Y$_2$Ni$_2$O$_7$ in Fd$\bar{3}$m, #227, (2 1 1) face, spin polarization neglected by DFT-r2SCAN -> vacuum work function 5.2 eV
LiGaWMo$_2$O$_8$ in Cmc2$_1$, #36, gap: HSE06, wavelength: 633, thickness: 500 by r2SCAN with independent particles and HSE06's gap, at 633 nm -> refractive index at 633 nm (for photon energies below the direct gap) 2.76, birefringence at 633 nm (if below the direct band gap) 0.827
InTaO$_3$ in R3m, #160 by r2SCANh -> ε(0) 78
CsMo2O6 in R3m by r2SCAN+rVV10 (remark: the magnetic order is undecided) -> magnetic moment per atom 0.0 μB/atom
Rb$_2$Tl$_2$PdSn$_2$Te$_9$ in Fmmm, #69 by r2SCAN+rVV10 -> G 14 GPa, E-modulus 35 GPa
Mg2AlVN4 in I-4 by r2SCAN+rVV10 -> G 80 GPa, E-modulus 205 GPa
La3Ga5O12 in Ia-3d by r2SCAN, at 300 K with vibrations -> vibrationally corrected r²SCAN volume at room temperature 12.82 Å³/atom
Ca$_2$CuZn$_2$AsP$_2$ in P6$_3$mc, #186 by DFT-r2SCAN -> crystallographic density D$_x$ 4.44 g/cc, decomposition energy (negative if stable) 3 meV per atom, cohesive energy 3.47 eV per atom
ZnAl$_3$SiN$_5$ in Cm, #8 by DFT-r2SCAN (remark: without LO-TO splitting) -> maximum zone-center phonon frequency (no LO-TO splitting) 961 cm-1
MgAl$_4$S$_7$ in F$\bar{4}$3m, #216 by DFT-r2SCAN -> clamped-ion permittivity ε$_∞$ computed with the r2SCAN functional 4.10
LiBeP in P6$_3$mc, #186 by ensemble Monte Carlo (on r2SCAN's valleys corrected by HSE06) -> electron drift velocity v$_d$ at E = 100 kV/cm 1.09 10⁷ cm/s
Nd$_2$BiO$_2$ in I4/mmm, #139, (1 0 1) face by DFT-PBEsol -> surface formation energy 0.8 J/m²